DFT results

* Sn2CSi [P3m1, #156]: DFT (PBE) theoretical bandgap 0.0 eV
* Zr3NbMoWN6 [Cm, #8]: optB88-vdW theoretical bandgap 0.0 eV
* In2AlP2As [P3m1, #156], (11-20) slab, 8.3 Å film: HSE06@PBE theoretical bandgap 2.0 eV
* diamond cubic Si [Fd-3m]: GFN1-xTB (tight binding) theoretical bandgap 0.6 eV [experiment: band gap 1.11 eV (300 K)]
* In2GaAlSb4 [I-42m, #121]: optB86b-vdW theoretical bandgap 0.0 eV
* Cd2SeS [Pmn2_1, #31], (100) slab, 6.4 Å film: DFT (PBE) theoretical bandgap 1.6 eV
* SnSiGe2O8 [P-1, #2]: GW (G₀W₀@PBEsol) theoretical bandgap 2.5 eV
* ScTaO4 [C2/c, #15], (010) slab, 5.4 Å film: r2SCAN meta-GGA theoretical bandgap 4.2 eV
* BaSr [Pm-3m]: DFT (PBE) theoretical bandgap 0.0 eV
* Ga4Al2As3P3 [P1, #1]: PBEsol+D3 theoretical bandgap 1.3 eV
* LaCuSbO [P4/nmm], (100) surface, 6.1 Å film: r2SCAN meta-GGA theoretical bandgap 0.0 eV
* ScAlO3 [R3c, #161], (11-20) slab, 7.7 Å film: DFT-LDA theoretical bandgap 3.6 eV